First-principles data

1. low-density non-crystalline InGaZnO4 (mass density 5.24 g/cm³), O atom (bonded to 2 In and 2 Zn; 3.77 Å from the defect) at interstitial H (charge -1; as a hydroxyl; nearest metals Ga at 2.4 Å, Zn at 2.5 Å, Ga at 3.1 Å, Ga at 3.6 Å and Zn at 3.6 Å): HSE06 on r²SCAN geometries (remark: such values missed their lab check; a learned potential made the glass; it may ionize in a larger cell; metals trap two of the electrons, and in HSE06 such forms are almost never as stable as charge +1; includes a lasting rearrangement of the glass; the sign means little, as η is near 1) oxygen-17 quadrupolar coupling C_Q 2.49 MHz